DFT results

We ran DFT (r2SCAN) on the (1 0 2) facet of NbCoRu (I4mm) and found that its surface formation energy is 2.7 J/m². We ran DFT (r2SCAN) on the (131) surface of ZrGe2 (Cmcm) and found that its surface formation energy is 1.3 J/m². When the (132) surface of Sc3IrO (Cmcm) is calculated with r2SCAN+rVV10, the electron work function is 3.3 eV. We ran DFT (r2SCAN) on MnFe14Rh (Cmmm) and found that its rigidity modulus is 75 GPa and its Young's modulus of elasticity is 197 GPa.